ordered PdSe₁.₇₅S₀.₂₅ [P3m1, trigonal] by PET-OMat-S (machine-learned potential) (remark: doubtful: it includes the strain energy of another functional's geometry) => E_mix (ref. PdSe₂ and PdS₂, both P-3m1) 2.367 meV per atom